Computed values

r2SCAN run on ordered In0.5Al0.5N(010) (Pmc21, no. 26) finished: ionisation energy = 5.23 eV
r²SCAN+U run on Co3Mg2O8 (P-1, no. 2) finished: mass density = 4.66 g/cm³, energy relative to competing phases = 90 meV atom⁻¹
r2SCAN run on GaMg2AgSe4 (I-42m, no. 121) finished: LTC in the direction of easiest heat flow at 300 K from the phonon Boltzmann equation at the r2SCAN level = 2.61 W m-1 K-1
G0W0 from r²SCAN run on AlS (R3m) finished: theoretical smallest direct gap from G0W0 with spin-orbit coupling = 3.86 eV, theoretical energy difference between the lowest direct and fundamental quasiparticle gaps (G₀W₀ including spin–orbit coupling) = 1.07 eV
vdW-DF-cx run on chalcopyrite MgGeAs2 finished: net magnetization = 0.00 μB/atom
r2SCAN run on Al5IrZr (P4/mmm, no. 123) finished: net magnetization = 0.00 μB/atom
linear response in r²SCAN run on Rh7Sc4As6 (Im-3m, no. 229) finished: EPC constant λ calculated with r2SCAN = 0.45
r²SCAN+rVV10 run on Bi2O2S (I4/mmm) finished: net magnetization = 0.00 μB/atom
PBEsol run on Pb3Au (I-42m, no. 121) finished: logarithmic average phonon frequency ω_log with spin-orbit coupling = 4.7 meV, clean-limit London penetration depth with spin-orbit coupling = 91 nm, clean-limit coherence length with SOC = 73 nm, superconducting gap anisotropy on the Fermi surface including spin-orbit coupling = 14 %, twice the first moment of the Eliashberg function α²F(ω) with SOC = 38 meV²
r2SCAN run on Sc5As4S(010) (Immm, no. 71) finished: specific surface energy = 0.70 J m-2
r2SCAN run on ZnNi6La12 (Im-3, no. 204) finished: modulus of elasticity in shear = 13 GPa, modulus of elasticity = 35 GPa
r2SCAN run on Au3Mg5Ba (Cmcm, no. 63) finished: mean atomic volume = 23.7 Å^3/atom